Q: What does DFT-PBEsol give for S1 Sb1 Se1 (R3m, No. 160)?
A: The ω_log is 11.0 meV, the London magnetic penetration depth of the defect-free crystal is 68 nm, the intrinsic coherence length ξ_0 is 44 nm, the relative width of the superconducting gap distribution on the Fermi surface is 59 % and the product λ⟨ω²⟩ of EPC constant and mean square phonon frequency is 204 meV².

Task: estimate the DFT-PBEsol result for Nb3 Ru4 Sc1 (Im-3m, No. 229).
Answer: ω_log 12.5 meV, London magnetic penetration depth of the defect-free crystal 64 nm, intrinsic coherence length ξ_0 8 nm, relative width of the superconducting gap distribution on the Fermi surface 38 % and product λ⟨ω²⟩ of EPC constant and mean square phonon frequency 370 meV²

Q: What does DFT-PBEsol give for Ac1 Ni1 Sn2 (Cmcm, No. 63)?
A: The ω_log is 10.2 meV and the product λ⟨ω²⟩ of EPC constant and mean square phonon frequency is 54 meV².

Q: What does DFT-PBEsol give for B2 Rh3 Y1 (P6/mmm, No. 191)?
A: The ω_log is 14.7 meV, the London magnetic penetration depth of the defect-free crystal is 51 nm, the intrinsic coherence length ξ_0 is 178 nm, the relative width of the superconducting gap distribution on the Fermi surface is 102 % and the product λ⟨ω²⟩ of EPC constant and mean square phonon frequency is 395 meV².